Task: estimate the DFT-PBEsol result for the (11-20) surface of wurtzite AlAs (P63mc) (14.0 Å film).
Answer: surface energy γ 0.7 J/m²

Task: estimate the hybrid DFT (HSE06) result for a Sc-for-Sr substitution (site 2 of 3) in FeMn2Sr3O9 (P3m1, no. 156) (1 in 9) (remark: doubtful: it includes the strain energy of another functional's geometry).
Answer: ΔE_sub -2.6 eV

Q: What does HSE06+D3(BJ) give for a Si-for-Ti substitution in 1T-titanium(IV) sulfide (1 in 9)?
A: The ΔE_sub is 2.9 eV.

Q: What does hybrid DFT (HSE06) give for the (100) surface of ThNiSi (I41md) (8.1 Å film) (remark: doubtful: it includes the strain energy of another functional's geometry)?
A: The surface energy γ is 1.8 J/m².

Task: estimate the MACE-MPA-0 (machine-learned potential) result for Rh8W (I4/mmm, no. 139).
Answer: shear modulus (VRH average) 149.0 GPa, Young's modulus (Voigt–Reuss–Hill average) 379.9 GPa, c11 495.6 GPa, c12 129.9 GPa, c13 214.4 GPa and c33 429.0 GPa

Q: What does DFT-PBEsol give for a Sc-for-Cu substitution in stannite-type CZGS (1 in 8)?
A: The ΔE_sub is -1.0 eV.

Q: What does SevenNet-0 (machine-learned potential) give for a Sc-for-Gd substitution (18-fold site) in Ni12Gd2As7 (P-6, no. 174) (1 in 4)?
A: The ΔE_sub is 0.5 eV.

Task: estimate the PET-OMAD-S (machine-learned potential) result for AgTeSe4 (P2/c) (remark: doubtful: it relaxed to a cell whose proportions differ from the given one's by over 8%).
Answer: shear modulus (VRH average) 9.74 GPa, Young's modulus (Voigt–Reuss–Hill average) 27.06 GPa, Poisson's ratio (Voigt–Reuss–Hill average) 0.389, longitudinal wave velocity of the polycrystalline aggregate 3.047 km s⁻¹, aggregate shear-wave velocity VS 1.299 km s⁻¹ and ΘD (elastic) 146.8 K